Computed values

* Bi2SrO6 (space group P-31m), ruthenium replacing bismuth (RuBi), Ru doping level: 12.5%: DD-RSH-CAM calculated widest gap near the Fermi level 3.982 eV, calculated gap between filled and empty levels 3.982 eV, net spin moment of the cell 3 μB, largest spin moment on one atom 2.012 μB [expt.: undoped Bi2SrO6 (P-31m): optical gap 1.93 eV (diffuse reflectance)]
* ZnCd3Mg2Te6 (space group Cm), neutral antisite zinc on the magnesium sublattice (ZnMg) (site 2 of 2), cell size N_atoms = 36: HSE06 hybrid DFT calculated widest gap near the Fermi level 1.965 eV, calculated gap between filled and empty levels 1.965 eV
* ZnCd2S2Se (space group R3): HSE06 hybrid DFT calculated widest gap near the Fermi level 1.943 eV, calculated gap between filled and empty levels 1.943 eV
* Bi2In3SbTe9, neutral Bi-on-In antisite (site 2 of 2) in a sheet, 30-atom cell: HSE06 hybrid DFT calculated widest gap near the Fermi level 0.892 eV, calculated gap between filled and empty levels 0.892 eV
* Al2O3 (space group P6_3/mmc), neutral aluminum-site vacancy (VAl) (5-fold site), cell size N_atoms = 40: r2SCAN meta-GGA calculated widest gap near the Fermi level 4.423 eV, calculated gap between filled and empty levels 0.000 eV [expt.: undoped Al2O3 (phase not stated): band gap 8.8 eV (approximate)]
* AlInSe3 (space group Cc), titanium replacing indium (TiIn), 1/6 substitution: DD-r²SCANH (remark: doubtful) calculated widest gap near the Fermi level 2.192 eV
* Ba2AgCuTe2F2 (space group P-4m2), neutral Te vacancy, 32-atom cell: DD-RSH-CAM calculated widest gap near the Fermi level 2.753 eV, calculated gap between filled and empty levels 2.753 eV
* Ruddlesden-Popper Ba2ZrO4 (space group I4/mmm), Ga substituting for Zr, 1 in 5: r²SCAN+D3(BJ)-ATM calculated widest gap near the Fermi level 3.863 eV, calculated gap between filled and empty levels 0.000 eV